Computed values

* m-HfO2, Y at the Hf position adjacent to In at the Hf position, charge -1, spin 1/2, about C1 symmetry, nucleus: O with 2 Hf at 2.14 to 2.18 Å, 1 In at 2.19 Å and 1 Y at 2.32 Å, 2.47 Å from the atom with the most spin: r²SCAN on HSE06 geometries (remark: this charge is never the stable one; in a test radical the isotropic part was over 25% off the all-electron value) isotropic ¹⁷O hyperfine coupling a -18.8 MHz, axial ¹⁷O hyperfine coupling b (A∥ = a + 2b) -17.7 MHz
* monoclinic ZrO2 (space group P21/c), Ag on Zr's site, charge 0, spin 1/2, about C1 symmetry, nucleus: O with 2 Zr at 2.08 to 2.12 Å and 1 O at 2.36 Å, with the most spin: DD-PBE0 on HSE06 geometries (remark: a lower, rearranged state exists) isotropic ¹⁷O hyperfine coupling a -40.1 MHz, axial ¹⁷O hyperfine coupling b (A∥ = a + 2b) -116 MHz, quadrupole coupling eQVzz/h of ¹⁷O -12.9 MHz, net spin on the atom (in its Voronoi cell) 0.767 electrons
* corundum (Al2O3), Hg at the Al position, charge +2, spin 1/2, about C1 symmetry, nucleus: O with 3 Al at 1.89 to 2.02 Å and 1 Hg at 2.00 Å, 2.82 Å from the atom with the most spin: PBEsol on HSE06 geometries isotropic ¹⁷O hyperfine coupling a -6.83 MHz, axial ¹⁷O hyperfine coupling b (A∥ = a + 2b) -6.98 MHz, quadrupole coupling eQVzz/h of ¹⁷O -9.14 MHz, net spin on the atom (in its Voronoi cell) 0.038 electrons